Calculated properties

Crystal; Space group; System; Functional; Remark; Result; lab value
sodium iridium sulfide (NaIrS₂); No. 164; -; PET-OMat-S (machine-learned potential); without LO-TO splitting; maximum zone-center phonon frequency (no LO-TO splitting) 342 cm^-1; -
Li6SbAs; P-3m1; 2 + 2 superlattice; DFT (PBEsol); -; "mean electronic dielectric constant ε∞ 8.039; mean long-wavelength refractive index 2.835"; -
strontium palladium antimonide (SrPdSb); No. 194; -; r2SCAN meta-GGA; -; lowest optical phonon frequency at Γ (imaginary shown as negative) 51.77 cm^-1; -
Sr-Zn-Cd-Bi compound Sr₄ZnCdBi₄; No. 8; -; r2SCAN meta-GGA; -; "d_min(Cd–first shell) 2.935 angstrom; distance from cadmium to the furthest atom in its first coordination sphere 3.084 angstrom"; -
Ba-Ir-Zn compound Ba₂Ir₂Zn; No. 71; -; DFT (PBEsol); -; "lowest optical phonon frequency at Γ (imaginary shown as negative) 41.66 cm^-1; EPC constant λ 0.914; electron mean free path at 300 K 4.238 nm"; -
Cu2 Mg1 S4 Si1; No. 121; +1.5% biaxial strain in the (001) plane; PET-OMat-S (machine-learned potential); -; "strain energy per atom 2.418 meV/atom; average in-plane stress (tensile positive) 1.300 GPa"; -
Cl4 F2 Na2 Sn1; No. 12; -; DFT (PBEsol); -; maximum phonon frequency at Γ (simulation cell) 458.5 cm^-1; -
BaHfN2O8; C2/m; -; r2SCAN+D3(BJ); doubtful; mh* (harmonic average over directions) 1.901 mₑ; -
Li-Ni-Al compound LiNiAl₂; No. 225; on the lattice of LiPtAl2; DFT (PBEsol); -; "mean density of states in a window of roughly ±0.2 eV centred on EF 0.270 states/eV per atom; average Fermi velocity 8.974 10⁵ m/s; maximum local spin moment 0.000 μ_B; directionally averaged bare plasma frequency 6.580 eV; product of resistivity and electron mean free path, averaged over directions 10.57 10⁻¹⁶ Ω m²"; -
beryllium palladium oxide (Be₂PdO₄); No. 65; -; SCAN+rVV10; -; ΔHf -1.51 eV atom⁻¹; -
zirconium sulfide (ZrS₂); No. 12; -; PET-OMAD-S (machine-learned potential); -; "average κL at 300 K 2.866 W/mK; average κL at 300 K (isotopically pure) 2.881 W/mK"; ZrS2 (P-3m1): thermal conductivity 2.22 W/(m K)
Nb-Pt compound Nb₂Pt; No. 140; -1.6% biaxial strain in the (001) plane; r2SCAN meta-GGA; -; "mean density of states in a window of roughly ±0.2 eV centred on EF 0.884 states/eV per atom; strain energy per atom 12.93 meV/atom; average in-plane stress (tensile positive) -7.330 GPa"; -